Simulation summary

Q: What does r²SCAN give for tetragonal Nb2MgN4 (No. 91)?
A: The volume is 11.9 Å³ per atom.

Q: What does r²SCAN give for tetragonal Al2Mn3TiGe2 (No. 115)?
A: The heat of formation is -0.26 eV/atom.

Task: estimate the r²SCAN result for Cu2HfO3 (C2/c).
Answer: heat of formation -1.97 eV/atom

Task: estimate the r²SCAN+rVV10 result for BiSnCl5 (Cc).
Answer: density ρ 4.61 g/cc, energy relative to competing phases 12 meV/atom and E_coh 3.01 eV/atom

Q: What does r²SCAN give for orthorhombic In2CuGeO6 (No. 59)?
A: The heat of formation is -1.59 eV/atom.

Q: What does r²SCAN give for tetragonal Sn5Cr3Y2 (No. 128)?
A: The volume is 22.8 Å³ per atom.

Task: estimate the r²SCAN result for BaSn2O5 (C2/m).
Answer: heat of formation -2.14 eV/atom

Q: What does r²SCAN give for orthorhombic Fe2HfLa (No. 25) (remark: the magnetic order is undecided)?
A: The maximum local moment m_max is 2.72 μB, the magnetisation μ0M is 0.55 T, the magnitude of the spin polarization at the Fermi level is 5 % and the ferromagnetic stabilization energy relative to the lowest competing magnetic order is 2 meV per magnetic atom.

Task: estimate the r²SCAN result for monoclinic aluminum orthophosphate (AlPO4) (No. 4).
Answer: density ρ 2.47 g/cc, energy relative to competing phases 245 meV/atom and E_coh 5.67 eV/atom
Experimentally, AlPO4 (phase not stated) has a density of 2618 kg/m³ (single crystal).

Q: What does r²SCAN give for monoclinic Y3Gd2CaKO5Cl6 (No. 8)?
A: The density ρ is 3.80 g/cc and the E_coh is 5.60 eV/atom.

Task: estimate the r²SCAN+U result for orthorhombic CoIBr (No. 24).
Answer: density ρ 4.18 g/cc and energy relative to competing phases 1 meV/atom

Task: estimate the r²SCAN+U result for orthorhombic VMnF4 (No. 65).
Answer: stabilisation energy of spiral magnetic order with respect to the lowest-energy collinear order 0.0 meV per magnetic atom, twist rate of the spin spiral 0 ° per nm, angular deviation δθ from collinearity for the nearest twisted spin pair in the magnetic spiral 0.00 deg and relative reduction in the energy cost of a spin twist due to competing magnetic couplings 10 %